Ru<sub>2</sub>SrSnO<sub>6</sub> in Imm2, no. 44 | PW91 (remark: doubtful: it includes the strain energy of another functional's geometry) | ΔE<sub>f</sub>: -1.56 eV/atom
Al<sub>2</sub>CO in P-6m2, no. 187 | SevenNet-0 (machine-learned potential) | ΔE<sub>f</sub>: -1.24 eV/atom
CoAl<sub>2</sub> in P4/mmm, no. 123 | GGA-PBEsol | ΔE<sub>f</sub>: -0.42 eV/atom
Ti<sub>3</sub>SnO<sub>8</sub> in P3m1, no. 156 | GGA-PBE | ΔE<sub>f</sub>: -2.60 eV/atom
ordered Sn<sub>0.25</sub>Si<sub>0.75</sub>O<sub>2</sub> in R3m, no. 160 | GGA-PBEsol | ΔE<sub>f</sub>: -2.41 eV/atom
TiMoSe<sub>3</sub>Te, 2D form | PET-OMat-S (machine-learned potential) | ΔE<sub>f</sub>: -0.67 eV/atom
cubic CaRuO3 in Pm-3m | GGA-PBE | ΔE<sub>f</sub>: -1.67 eV/atom
RuCo3Ge2Si2 in Cm | optB86b-vdW (remark: doubtful: it includes the strain energy of another functional's geometry) | ΔE<sub>f</sub>: -0.33 eV/atom